DFT results

crystal; system; functional; remark; core-level C 1s binding-energy shift (relative to C bonded to 2 H and 2 C in gaseous butanal, 1.52 and 1.52 Å from its heavy neighbours) [eV]; initial-state part of the C 1s shift (relative to C bonded to 2 H and 2 C in gaseous butanal, 1.52 and 1.52 Å from its heavy neighbours) [eV]; final-state (screening) part of the C 1s shift (relative to C bonded to 2 H and 2 C in gaseous butanal, 1.52 and 1.52 Å from its heavy neighbours) [eV]
OH-terminated α-cristobalite SiO2(101) bearing 4.9 single Si–OH groups per square nanometer; "C atom (in C4H8O; bonded to 2 H and 2 C; one of 2 alike) of reacted butanal (turned into C4H9O2 (with OH from the slab, on Si)), coverage = 0.61/nm2"; r2SCAN ΔSCF on r2SCAN+rVV10 geometries; "not checked against measurements; other products may be lower"; -0.74; 0.04; -0.78